First-principles data

We ran optB88-vdW on CoB (Pnma, No. 62) (+1.5% shear deformation between [100] and [010]) and found that its theoretical band gap is 0.00 eV. Experiment gives unstrained CoB (Pnma) a band gap of 0 eV (a metal, no gap).
We ran r2SCAN on Hg2Cd3S3Se2 (R3m) and found that its hole mass (harmonic mean over directions) is 0.143 m_e.
We ran PBEsol on Sr₂Pt₆Si (C2/m, No. 12) (uniaxially strained by +3% along [100], zero transverse strain) and found that its density of states within about 0.2 eV of the Fermi level is 0.342 states/eV per atom, its energy relative to the unstrained cell is 11.19 meV/atom and its uniaxial stress, positive in tension is 6.352 GPa.
When Ba₂BiI (R3̄m, No. 166) is calculated with PBEsol, the formation energy is -1.42 eV/atom.